First-principles data

With r²SCAN+rVV10, we obtain for an O vacancy with added N near the interface of amorphous HfO2 on monolayer MoS2 (1.1 Å into the amorphous HfO2 from interface 1) (remark: one site in one model; a metastable level in HSE06; the same calculation in HSE06 missed its lab check) a (+2/+1) charge transition level above the VBM of monolayer MoS2 of 0.15 eV.
Calculations on an O vacancy near the interface of amorphous Al2O3 on monolayer MoS2 (6.2 Å into the amorphous Al2O3 from interface 1, at a site bonded to 3 Al) with TASK (remark: one site in one model; one charge is only metastable; a nearby site is lower; a lower state of another sort isn't counted; includes a wider rearrangement of the stack; not converged with the cell's size; a lower structure may be missing; the same calculation in HSE06 missed its lab check) yield a (+2/+1) charge transition level above the VBM of monolayer MoS2 of 4.12 eV and a (+2/0) charge transition level above the VBM of monolayer MoS2 of 3.29 eV.